{"formula": "tetragonal SrTiO3", "sg": "I4/mcm", "case": "Zn on Ti's site, net spin 0 μB at charge 0 and 1 μB at charge -1", "xc": "DD-r²SCAN", "remark": "one charge is never the lowest (negative U); one vibration describes it poorly; depends on the cell's size; may include a distortion of the host itself; from an extrapolated curve; such values missed their lab check", "Huang Rhys factor (charge 0, from the geometry of charge -1)": 48, "Huang Rhys factor (charge -1, from the geometry of charge 0)": 140}
{"formula": "alpha-quartz SiO₂", "case": "B–Ge complex (B(Si)–Ge(Si)), spin-polarized, total moment 2 μB at charge state +1 and 1 μB at charge state 0, not the lowest-energy structure but a metastable one at charge state 0", "xc": "HISS", "remark": "one vibration describes it poorly; from an extrapolated curve; such values missed their lab check", "Huang Rhys factor (charge +1, from the geometry of charge 0)": 17}
{"formula": "monoclinic HfO₂", "sg": "No. 14", "case": "N–Ta complex (N(O)–Ta(Hf)), oxygen site having 3 hafnium neighbours, mean distance 2.08 Å, excess of spin-up over spin-down worth 0 μB at charge +2 and 1 μB at charge +1", "xc": "r²SCAN", "remark": "one charge is never the lowest (negative U); one vibration describes it poorly; from an extrapolated curve; such values missed their lab check", "Huang Rhys factor (charge +2, from the geometry of charge +1)": 22}
{"formula": "wurtzite BeO", "sg": "P63mc", "case": "vacancy of O, net spin 0 μB at charge -2 and 1 μB at charge -3", "xc": "r²SCAN", "remark": "a lower electronic state was found; one charge is never the lowest (negative U); one vibration describes it poorly; such values missed their lab check", "Huang Rhys factor (charge -2, from the geometry of charge -3)": 27, "effective phonon energy (charge -2, along the -2/-3 configuration coordinate) [meV]": 77, "Huang Rhys factor (charge -3, from the geometry of charge -2)": 22, "effective phonon energy (charge -3, along the -2/-3 configuration coordinate) [meV]": 52, "emission width at 0 K (hole capture at charge -3) [eV]": 0.70}
{"formula": "beta-Si₃N₄", "sg": "No. 176", "case": "vacancy–H complex (V(Si)–Hᵢ), spin-polarized, total moment 0 μB at charge state -1 and 1 μB at charge state -2, not the lowest-energy structure but a metastable one at charge state -2", "xc": "r²SCAN", "remark": "one charge is never the lowest (negative U); one vibration describes it poorly; from an extrapolated curve; such values missed their lab check", "Huang Rhys factor (charge -1, from the geometry of charge -2)": 18}
{"formula": "wurtzite ZnO", "sg": "No. 186", "case": "C-on-O substitution (C(O)), spin-polarized, total moment 0 μB at charge state +6 and 1 μB at charge state +5, not the lowest-energy structure but a metastable one at charge state +6", "xc": "HSE06", "remark": "one charge is never the lowest (negative U); an unsure charge correction; one vibration describes it poorly; such values missed their lab check", "Huang Rhys factor (charge +6, from the geometry of charge +5)": 87, "effective phonon energy (charge +6, along the +6/+5 configuration coordinate) [meV]": 16, "effective phonon energy (charge +5, along the +6/+5 configuration coordinate) [meV]": 14}
{"formula": "zinc-blende CdTe", "sg": "No. 216", "case": "Te self-interstitial (Teᵢ), net magnetization 0 μB (q = +2), 1 μB (q = +1)", "xc": "DD-r²SCAN", "remark": "the same atoms are lower as another defect; one vibration describes it poorly; from an extrapolated curve; such values missed their lab check", "Huang Rhys factor (charge +2, from the geometry of charge +1)": 99}
{"formula": "zinc-blende GaP", "case": "Ga self-interstitial (Gaᵢ), net magnetization 0 μB (q = +1), 1 μB (q = 0)", "xc": "HISS", "remark": "one charge is never the lowest (negative U); one vibration describes it poorly; such values missed their lab check", "Huang Rhys factor (charge +1, from the geometry of charge 0)": 55, "effective phonon energy (charge +1, along the +1/0 configuration coordinate) [meV]": 19, "effective phonon energy (charge 0, along the +1/0 configuration coordinate) [meV]": 12, "emission width at 0 K (hole capture at charge 0) [eV]": 0.14}
{"formula": "ordered Hf₀.₅Zr₀.₅O₂", "sg": "No. 7", "case": "F–H complex (F(O)–Hᵢ), O site, CN = 1 Hf + 2 Zr, ⟨d⟩ = 2.11 Å, M = 1 μB (q = -1) and 0 μB (q = -2)", "xc": "HISS", "remark": "one charge is never the lowest (negative U); one vibration describes it poorly; from an extrapolated curve; such values missed their lab check", "Huang Rhys factor (charge -2, from the geometry of charge -1)": 78}